{"formula": "Bi2ZrO5", "sg": "Pnma", "case": "interstitial N", "xc": "the study of a defect (r2SCAN, against HSE06's band edges)", "defect formation enthalpy at mid-gap EF under the growth conditions most favourable to the defect [eV]": 4.74, "ΔEf of the interstitial (EF at mid-gap, μ of the pure element) [eV]": 3.71}
{"formula": "monoclinic AgGaSTe", "sg": "Cc", "case": "point defect Si_S", "xc": "the study of a defect (r2SCAN+rVV10, against HSE06's band edges)", "defect formation enthalpy at mid-gap EF under the growth conditions most favourable to the defect [eV]": 2.53}
{"formula": "cubic barium zirconium oxide", "case": "point defect N_i", "xc": "the study of a defect (r2SCAN, against HSE06's band edges)", "defect formation enthalpy at mid-gap EF under the growth conditions most favourable to the defect [eV]": 4.89, "ΔEf of the interstitial (EF at mid-gap, μ of the pure element) [eV]": 3.86}
{"formula": "Zn2SiO4", "sg": "R-3", "case": "Sc on Si's site", "xc": "the study of a defect (r2SCAN, against HSE06's band edges, with one trapped carrier's self-interaction removed)", "defect formation enthalpy at mid-gap EF under the growth conditions most favourable to the defect [eV]": 2.56}